Calculated properties

When a surface O atom (bonded to Si, and to Hf of the adsorbate; 0.4 Å below the adsorbate-free surface's top heavy atom) beside the adsorbed product of the step O-Hf(C5H5)(NMe2)2* + iPrOH → O-Hf(C5H5)(NMe2)(OiPr)* + HNMe2 (earlier: HfCp(NMe2)3 binds at O-H and loses NMe2 as HNMe2) on α-cristobalite SiO2 (101) with silanol number αOH = 4.9 nm⁻² (single silanols) (coverage 0.61 per nm²) is calculated with HSE06 ΔSCF on r2SCAN+rVV10 geometries (remark: its lab check passed, but had no case like this; the product may have lower forms), the core-level O 1s binding energy (from the vacuum level of the adsorbate-free surface, calibrated to one measured line) is 536.47 eV and the core-level O 1s binding-energy shift (relative to the substrate's own line) is -1.48 eV.